[r²SCAN] TaNbPt4Al10 [Cmmm]: theoretical density = 9.020 g/cc, mean NN distance = 2.606 Å, lattice parameter a = 5.745 Å, lattice constant b = 14.76 Å, unit-cell parameter c = 5.747 Å, mean interatomic distance between niobium and its 12 nearest neighbouring atoms = 2.859 Å
[r²SCAN] Ba5As2P [Ama2]: theoretical density = 4.836 g/cc, mean NN distance = 3.298 Å, lattice parameter a = 7.734 Å, lattice constant b = 9.421 Å, unit-cell parameter c = 16.35 Å, mean interatomic distance between arsenic and its 7 nearest neighbouring atoms = 3.405 Å
[r²SCAN] Ta2NbVW2Mo2 [Cmcm]: theoretical density = 13.63 g/cc, mean NN distance = 2.746 Å, lattice parameter a = 6.380 Å, lattice constant b = 12.76 Å, unit-cell parameter c = 6.377 Å, mean interatomic distance between niobium and its 8 nearest neighbouring atoms = 2.750 Å
[r²SCAN] Cr8BC3 [C2]: theoretical density = 7.208 g/cc, mean NN distance = 2.117 Å, lattice parameter a = 4.121 Å, lattice constant b = 14.15 Å, unit-cell parameter c = 4.170 Å, conventional-cell β = 118.7 deg
[r²SCAN] TaCrFe2Ir12 [Pmm2] (remark: not the ground state): theoretical density = 19.44 g/cc, mean NN distance = 2.678 Å, lattice parameter a = 3.838 Å, lattice constant b = 5.435 Å, unit-cell parameter c = 10.85 Å, mean interatomic distance between chromium and its 12 nearest neighbouring atoms = 2.702 Å
[r²SCAN] Cd2SnPbP4 [I-4]: theoretical density = 5.329 g/cc, mean NN distance = 2.550 Å, lattice parameter a = 5.972 Å, unit-cell parameter c = 11.79 Å, mean interatomic distance between tin and its 4 nearest neighbouring atoms = 2.524 Å, mean interatomic distance between lead and its 4 nearest neighbouring atoms = 2.619 Å
[r²SCAN] Y3ScTe8 [C2]: theoretical density = 6.122 g/cc, mean NN distance = 2.990 Å, lattice parameter a = 7.286 Å, lattice constant b = 14.36 Å, unit-cell parameter c = 7.367 Å, conventional-cell β = 110.3 deg
[r²SCAN] Sr3Al2As4 [C2/m]: theoretical density = 4.169 g/cc, mean NN distance = 2.635 Å, lattice parameter a = 14.28 Å, lattice constant b = 4.223 Å, conventional-cell β = 126.5 deg, mean interatomic distance between aluminum and its 4 nearest neighbouring atoms = 2.534 Å; vs experiment: Sr3Al2As4 (monoclinic, C2/c): density = 4.259 g/cm³ (200 K, from X-ray cell)
[r²SCAN] Ba2Pt2Al3 [C2/m]: theoretical density = 7.351 g/cc, mean NN distance = 2.783 Å, lattice parameter a = 12.29 Å, lattice constant b = 4.212 Å, unit-cell parameter c = 7.814 Å, conventional-cell β = 123.6 deg
[GGA-PBEsol] Mn4VFeAl2 [P4/mmm] (remark: doubtful): theoretical density = 6.827 g/cc, mean NN distance = 2.459 Å, mean interatomic distance between iron and its 8 nearest neighbouring atoms = 2.450 Å, mean interatomic distance between vanadium and its 8 nearest neighbouring atoms = 2.485 Å
[r²SCAN] MoW2Pt6Cu3 [Cmmm]: theoretical density = 17.61 g/cc, mean NN distance = 2.687 Å, lattice parameter a = 3.922 Å, lattice constant b = 11.74 Å, unit-cell parameter c = 7.470 Å, mean interatomic distance between tungsten and its 12 nearest neighbouring atoms = 2.751 Å
[r²SCAN] Pt3Te2Se [R32]: theoretical density = 12.18 g/cc, mean NN distance = 2.716 Å, lattice parameter a = 7.192 Å, unit-cell parameter c = 16.79 Å, mean interatomic distance between tellurium and its 6 nearest neighbouring atoms = 2.781 Å, mean interatomic distance between selenium and its 6 nearest neighbouring atoms = 2.769 Å